DFT results

[HSE06] WAl (Cmcm): lowest optical-branch frequency at the BZ center (negative for an imaginary mode) = -64.29 cm^-1
[r2SCAN] RhNiHg₂ (#123): V/N = 16.0 Å3/atom
[r2SCAN] AlGa₃P₂Sb₂ (#5): harmonic mean of the directional hole effective masses = 0.204 m0, ω_max(Γ) of the simulation cell = 421.5 cm^-1, mixing enthalpy with respect to I4̄2d Al₂PSb and I4̄2d Ga₂PSb = 2.652 meV/atom
[PBEsol+DMFT] La₆GaFeO₂ (#225) (remark: not the ground state): largest long-lived d-shell local moment in the paramagnetic state = 2.885 Bohr magnetons, largest equal-time local magnetic moment of any d shell = 2.975 Bohr magnetons